Simulation summary

1. SrCu2S2 [I4/mmm]: AM05 lowest optical phonon at the zone centre (negative if imaginary) 79.33 cm⁻¹
2. rhombohedral RuZrSiN [#160]: PET-OMat-S (machine-learned potential) (remark: doubtful: it relaxed to a cell whose proportions differ from the given one's by over 8%) lowest optical phonon at the zone centre (negative if imaginary) 94.44 cm⁻¹
3. RuCoRh [I4mm]: PET-OMat-S (machine-learned potential) lowest optical phonon at the zone centre (negative if imaginary) 149.3 cm⁻¹
4. Ga2AlP2As [P3m1], at 2 GPa: PBEsol lowest optical phonon at the zone centre (negative if imaginary) 64.15 cm⁻¹, mean electronic relative permittivity 10.30
5. rhombohedral BiKTe2 [#166], (0001)-plane biaxial strain: +0.8%: r2SCAN lowest optical phonon at the zone centre (negative if imaginary) 56.33 cm⁻¹, mean electronic relative permittivity 10.19, long-wavelength refractive index (mean over directions) 3.192
6. tetragonal AlNaSi [#129], (110)-plane biaxial strain: -1%: PET-OMat-S (machine-learned potential) lowest optical phonon at the zone centre (negative if imaginary) 113.3 cm⁻¹
7. monoclinic SnGe2Si2 [#8]: GFN1-xTB (tight binding) lowest optical phonon at the zone centre (negative if imaginary) 40.08 cm⁻¹
8. trigonal Ga2AlIn3N6 [#157]: PET-OMAD-S (machine-learned potential) lowest optical phonon at the zone centre (negative if imaginary) 107.2 cm⁻¹
9. cubic PbAuYMg [#216]: PBE (remark: doubtful: the k-mesh, or the interpolation on it, may be too coarse) lowest optical phonon at the zone centre (negative if imaginary) 42.34 cm⁻¹
10. rhombohedral ZrSi5N8 [#166]: r2SCAN lowest optical phonon at the zone centre (negative if imaginary) 107.7 cm⁻¹, mean electronic relative permittivity 5.885, long-wavelength refractive index (mean over directions) 2.426
11. tetragonal cadmium tin arsenide [#122], in the CdGeAs2 lattice: PET-OMat-S (machine-learned potential) lowest optical phonon at the zone centre (negative if imaginary) 14.31 cm⁻¹
12. orthorhombic NbV2TiO8 [#65]: CHGNet 0.3.0 (machine-learned potential) lowest optical phonon at the zone centre (negative if imaginary) -620.5 cm⁻¹
13. tetragonal Sn2Pb3Se2Te3 [#107]: PET-MAD-S 1.6 (machine-learned potential) lowest optical phonon at the zone centre (negative if imaginary) -89.04 cm⁻¹
14. marcasite-type ruthenium diantimonide, (001)-plane biaxial strain: -1%: rev-vdW-DF2 lowest optical phonon at the zone centre (negative if imaginary) 89.07 cm⁻¹
15. monoclinic GaLuO3 [#12]: MACE-MPA-0 (machine-learned potential) lowest optical phonon at the zone centre (negative if imaginary) -78.95 cm⁻¹
16. monoclinic Cd4SSe2Te [#8]: PET-MAD-S 1.6 (machine-learned potential) lowest optical phonon at the zone centre (negative if imaginary) 30.48 cm⁻¹